Calculations on a neutral lutetium vacancy defect (site 2 of 2) in NbTaLu2O8 (space group No. 3) (24-atom supercell) with r²SCAN yield a total spin moment per cell of 3 μ_B and a largest atomic spin magnetic moment of 0.510 μ_B.
With r2SCAN+SOC, we obtain for a neutral native germanium interstitial in Ge5Si2C (space group No. 35) (32-atom supercell) a density of electronic states g(E) within roughly 0.4 eV on either side of the Fermi level of 0.212 states/eV per atom.
Calculations on substitutional iron on the copper site in BiCu2AgF8 (space group No. 97) (1 out of 4) with HISS (remark: doubtful) yield a theoretical largest energy gap near the Fermi level of 2.983 eV.
Calculations on a neutral aluminum antisite on the indium site (next to 4 P) in AlIn3P3Sb (space group No. 6) (32-atom supercell) with HSE yield a theoretical largest energy gap near the Fermi level of 0.528 eV and a theoretical occupied-unoccupied gap of 0.528 eV.
Calculations on InCaGe (space group No. 194) with r2SCAN+SOC yield a density of electronic states g(E) within roughly 0.4 eV on either side of the Fermi level of 0.190 states/eV per atom.
With GGA-PBEsol, we obtain for Al2CuNi2 (space group No. 156) an average volume per atom of 13.1 Å3/atom.
With rVV10, we obtain for an isolated sheet of SiTe (silicon monotelluride) (space group No. 5) (3-layer) an electron affinity of 4.05 eV.
With r²SCAN, we obtain for SrWO4 (strontium tungsten oxide) (space group No. 15) a theoretical largest energy gap near the Fermi level of 4.470 eV and a theoretical occupied-unoccupied gap of 4.470 eV.
With HISS, we obtain for the (010) facet of Sc6Ge2PTe3 (space group No. 12) (17.7-Å-thick slab) a density of electronic states g(E) within roughly 0.2 eV on either side of the Fermi level of 0.251 states/eV per atom.
With r²SCAN, we obtain for substitutional magnesium on the indium site (12-fold site) in In5FeLa (space group No. 123) (1 out of 20) (remark: not the ground state) an a-axis length of 4.711 Å, a length of lattice vector c of 7.678 Å, a doped-site bond distance d_avg, averaged over the 12 nearest neighbours of 3.311 Å and a relative change in mean atomic volume of -0.264 %.
Calculations on the (101) surface of V3W2Al (space group P4/mmm) (11.7 Å film) with r2SCAN+D3(BJ) yield a density of electronic states g(E) within roughly 0.2 eV on either side of the Fermi level of 0.857 states/eV per atom.
With HSE, we obtain for the (100) facet of In8Au3Pd2 (space group No. 65) (9.2-Å-thick slab) a theoretical electronic band gap of 0.00 eV.
With GGA-PBEsol, we obtain for the (10-10) surface of Zr2Si (space group P-62m) (19.0 Å film) a surface energy σ of 2.13 J m-2.
With TM, we obtain for OsLi2Cl6 (space group No. 148) (remark: doubtful: it includes the strain energy of another functional's geometry) a heat of formation of -1.15 eV/atom.
With r²SCAN, we obtain for a neutral niobium antisite on the zirconium site in Nb2ZrN3 (space group No. 155) (48-atom supercell) a density of electronic states g(E) within roughly 0.4 eV on either side of the Fermi level of 0.320 states/eV per atom.
With r²SCAN, we obtain for Cd2Si2SbAs3 (space group No. 5) a conduction-band effective mass of 0.07 mₑ.